We ran DFT-PBEsol on the monoclinic Bi2 O7 Si2 (20-1) surface (space group C2/m, no. 12) and found that its surface energy is 0.69 J/m².
When the (110) surface of ScCuSn (space group F-43m) is calculated with DFT-r2SCAN, the surface energy is 1.59 J/m².
When the monoclinic Ag5 Hg2 In5 O48 S12 (110) surface (space group P2/m, no. 10) is calculated with DFT-r2SCAN, the surface energy is 1.33 J/m².
We ran r2SCAN+rVV10 on the monoclinic Cd30 S11 Se21 Sn1 (111) surface (space group Cm, no. 8) (remark: may be polar) and found that its surface energy is 0.52 J/m².
When the orthorhombic Ba1 Se4 Ta2 (010) surface (space group Pbcm, no. 57) is calculated with DFT-r2SCAN (remark: may be polar), the surface energy is 0.89 J/m².
We ran DFT-r2SCAN on the orthorhombic B6 Li1 Si1 (120) surface (space group Cmce, no. 64) and found that its surface energy is 2.57 J/m².
We ran DFT-r2SCAN on the (110) surface of ThRuC2 (space group P41) and found that its surface energy is 1.39 J/m².
We ran r2SCAN+rVV10 on the rhombohedral F3 O1 Pa1 (11-20) surface (space group R-3c, no. 167) and found that its surface energy is 0.49 J/m².